First-principles data

r²SCAN gives Ba<sub>4</sub>PtRe<sub>2</sub>O<sub>12</sub> [C2/m] a non-SOC r2SCAN band gap of 1.00 eV.
r²SCAN+rVV10 predicts that C<sub>10</sub>H<sub>18</sub>O<sub>10</sub>Sr [P-1] has a volume of 8.9 Å^3/atom.
r²SCAN gives Ca2FeNi3Ge4 [P-4m2] a largest local spin moment inside an integration sphere of 2.62 Bohr magnetons.
r²SCAN gives Ba<sub>2</sub>ZnIn<sub>3</sub>Al<sub>4</sub> [P-4m2] an absorptive part of the interband relative permittivity at 0.5 eV of 53, an absorptive part of the interband relative permittivity at 0.75 eV of 27, an absorptive part of the interband relative permittivity at 1 eV of 19, an absorptive part of the interband relative permittivity at 1.25 eV of 17, an absorptive part of the interband relative permittivity at 1.5 eV of 21 and an absorptive part of the interband relative permittivity at 2 eV of 30.
r²SCAN gives ZnGaCr<sub>4</sub>S<sub>8</sub> [F-43m] a magnetization M of 0.88 Bohr magnetons per atom.
r²SCAN gives CaGa<sub>2</sub>As<sub>2</sub> [P2/m] an energy separation between the two highest valence bands of 0.27 eV.
r²SCAN predicts that K<sub>2</sub>SrCaF<sub>6</sub> [P2<sub>1</sub>/c] has an energy above the convex hull of 35 meV/atom, a cohesive energy (E<sub>coh</sub>) of 4.77 eV per atom and a theoretical density of 3.00 g/cm^3.
r²SCAN gives ordered Ba<sub>0.5</sub>Ca<sub>2.5</sub>Ag [Immm] (remark: metallic, and in good metals electrons carry most of the heat) a ratio of bulk modulus to shear modulus of 2.86, a speed of sound (longitudinal) of 3.18 km s⁻¹, a transverse wave speed c<sub>T</sub> of 1.55 km s⁻¹, an average sound velocity of 1.74 km s⁻¹, a Debye temperature of 155 K and a glass limit of κ<sub>lat</sub> of 0.31 W/m·K.